First-principles data

compound & symmetry & case & experiment & functional & remark & result \\
\hline
K1 La1 O6 Zr2 & Pmm2, #25 & - & - & PBEsol & doubtful & hole effective mass (harmonic mean over directions) 2.086 m₀ \\
Al1 Ba1 H1 Si1 & P3m1, #156 & biaxially strained by +0.5% in the (0001) plane & - & PBE & - & E$_{strain}$ 0.413 meV per atom; mean in-plane normal stress in the tension-positive convention 0.678 GPa \\
Cd1 Hg1 S1 Te1 & P$\bar{4}$m2, #115 & - & - & HSE06 & - & computed direct gap E$_g$,dir 0.498 eV \\
Al2 As1 Ga1 P2 & Cm, #8 & biaxially strained by +1% in the (001) plane & - & PBE & - & longest Ga bond length in the first coordination shell 2.478 angstrom; strain along the (001) plane normal -0.419 % \\
Ba1 O6 Ru2 Sr1 & Imm2, #44 & - & - & SevenNet-l3i5 (machine-learned potential) & - & volume per atom 13.1 A^3/atom \\
ordered CdS$_{0.6}$Se$_{0.4}$ & R3m, #160 & -1.5% equibiaxial strain in (11$\bar{2}$0), other strain components zero & - & PBEsol & - & computed direct gap E$_g$,dir 0.674 eV \\
Ga1 In3 N6 Sc2 & Cm, #8 & biaxially strained by +2.4% in the (001) plane & - & LDA & - & average electron effective mass 0.17 m₀ \\
Ga3V3N8 & P-6 & - & - & MACE-MPA-0 (machine-learned potential) & - & volume per atom 13.3 A^3/atom \\
Ca1 Zn5 & P6/mmm, #191 & - & formation enthalpy -138.1 kJ/mol (ξ) & PBE & - & formation energy -0.22 eV atom⁻¹ \\
S4 Se4 Sn3 Ti1 & P3m1, #156 & - & - & PBE+D3(BJ) & doubtful: the gap is so narrow that the bands may be inverted & average electron effective mass 0.77 m₀ \\
ZrSi2O6 & C2 & - & - & PBE & - & average electron effective mass 0.64 m₀ \\
Hf1 La4 O12 Zr2 & R$\bar{3}$, #148 & - & - & PBEsol & - & average electron effective mass 1.39 m₀ \\